compound, symmetry, system, method, remark, work function [eV]
(100) La2Rh2Pd surface, "Immm, #71", 4.6 Å film, r2SCAN, -, 3.0
(110) VTaNbC3 surface, "I4mm, #107", 4.4 Å film, vdW-DF2, -, 4.0
(010) Sr2Cu surface, "C2/m, #12", 4.3 Å film, PBEsol, -, 2.6
(110) Rh5Pt3 surface, "P4/mmm, #123", 9.6 Å film, vdW-DF3-opt1, -, 5.6
Zr2PtGe, -, "(010) film, about 8 Å thick (on the ordered crystal's own axes)", r2SCAN, -, 3.9
Cu2Bi2O2SSe, P4mm, "sheet, 3 layers", rVV10, doubtful, 6.1
niobium monoxide, -, "film with its surfaces parallel to the (110) planes, about 10 Å thick", LDA, -, 3.4
(100) orthorhombic ruthenium diboride surface, -, 5.7 Å film, r2SCAN+rVV10, -, 5.1
(100) Au2Ag surface, "Cmcm, #63", 6.1 Å film, HSE06, -, 4.6
CaAg4P2, P42/mnm, "(001) surface, 10.2 Å film", optB88-vdW, -, 4.4
(100) Pt2Ni8Ga surface, "C2/m, #12", 12.3 Å film, mTASK, -, 4.4
(110) Ir3Se2Te4 surface, "C2/m, #12", 3.9 Å film, PBEsol, -, 4.6